Calculated properties

1. tetragonal CaY₅Ru₄ (P4/mmm): r²SCAN electrons outside the atoms per formula unit 0.54
2. orthorhombic CaLaNiAu (Amm2): r²SCAN interband ε2 (3 eV) 10, interband ε2 (5 eV) 4.3